{"compound": "Ge4Si", "space_group": "R3m, No. 160", "method": "GFN1-xTB (tight binding)", "lowest zone-center optical phonon frequency (negative if imaginary) [cm-1]": 39.48}
{"compound": "Hg3S2Se", "space_group": "Immm, No. 71", "system": "in the unit cell of Cd3S2Se", "method": "GGA-PBEsol", "lowest zone-center optical phonon frequency (negative if imaginary) [cm-1]": 42.21}
{"compound": "CoPt2Ni", "space_group": "P2/m, No. 10", "system": "biaxially strained by +1.2% in the (001) plane", "method": "EAM (force field)", "lowest zone-center optical phonon frequency (negative if imaginary) [cm-1]": 74.66}
{"compound": "MgPb2SnTe4", "space_group": "C2/m, No. 12", "method": "r²SCAN", "lowest zone-center optical phonon frequency (negative if imaginary) [cm-1]": 37.59}
{"compound": "V5Zn", "space_group": "Cmmm, No. 65", "system": "in the unit cell of V5Au", "method": "r²SCAN", "lowest zone-center optical phonon frequency (negative if imaginary) [cm-1]": 122.7}
{"compound": "YZrCu2Al2", "space_group": "P-6m2", "method": "HSE", "lowest zone-center optical phonon frequency (negative if imaginary) [cm-1]": 96.22}
{"compound": "Cd3Zn2Te5", "space_group": "R3m, No. 160", "method": "GGA-PBEsol", "lowest zone-center optical phonon frequency (negative if imaginary) [cm-1]": 22.29}
{"compound": "CdHg2STe2", "space_group": "C222, No. 21", "method": "GGA-PBEsol", "lowest zone-center optical phonon frequency (negative if imaginary) [cm-1]": -31.88}
{"compound": "PtSbTe", "space_group": "Pmn21, No. 31", "method": "PET-OMat-S (machine-learned potential)", "lowest zone-center optical phonon frequency (negative if imaginary) [cm-1]": 53.46}
{"compound": "titanium orthosilicate", "space_group": "P2/c, No. 13", "method": "PET-OMat-S (machine-learned potential)", "lowest zone-center optical phonon frequency (negative if imaginary) [cm-1]": 162.3, "κl,avg (300 K) [W m⁻¹ K⁻¹]": 7.463, "mean κ_lat of the monoisotopic crystal at room temperature [W m⁻¹ K⁻¹]": 7.495}
{"compound": "arsenic selenide", "space_group": "P-3m1, No. 164", "method": "rev-vdW-DF2", "lowest zone-center optical phonon frequency (negative if imaginary) [cm-1]": 65.75}
{"compound": "ZnVN2", "space_group": "R-3m, No. 166", "method": "GGA-PBEsol", "lowest zone-center optical phonon frequency (negative if imaginary) [cm-1]": 93.25}
{"compound": "NiAu2Sn2", "space_group": "P-6m2", "method": "HSE12", "lowest zone-center optical phonon frequency (negative if imaginary) [cm-1]": 33.26}
{"compound": "Ga2SiTe", "space_group": "I-42d, No. 122", "system": "uniaxial strain ∥ [001]: -2%", "method": "r²SCAN", "lowest zone-center optical phonon frequency (negative if imaginary) [cm-1]": 64.19}
{"compound": "BaAg4La", "space_group": "F-43m, No. 216", "method": "PET-OMat-S (machine-learned potential)", "lowest zone-center optical phonon frequency (negative if imaginary) [cm-1]": 50.11}
{"compound": "K2CuIrH6", "space_group": "P-3m1", "system": "+0.5% biaxial strain in the (0001) plane", "method": "vdW-DF-cx", "lowest zone-center optical phonon frequency (negative if imaginary) [cm-1]": -31.85}